Within HSE06@PBE, an ultrathin sheet of ordered ZrNCl0.5Br0.5 (remark: doubtful) is found to have an EA of 4.0 eV. Cd2NF (space group R-3m) (+1.5% uniaxial strain along [0001], other dimensions held) was studied in WC, where its electronic DOS in a window of about ±0.2 eV centered on the Fermi energy equals 0.167 states/eV per atom and its Fermi-surface average of vF equals 2.296 10⁵ m/s. Within Stillinger-Weber (force field), ordered HgTe0.25Se0.25S0.5 (space group Cm) (remark: without LO-TO splitting) is found to have a maximum zone-center phonon frequency (no LO-TO splitting) of 334 cm-1. Within DFT (PBE), RuNaBa2O6 (space group Fm-3m) is found to have a ρ_calc of 5.692 g/cc, a nearest-neighbor distance averaged over all atoms of 2.143 angstrom, a cell parameter a of 8.326 angstrom and an avg. NN distance at the Ru site (6 neighbors) of 1.894 angstrom.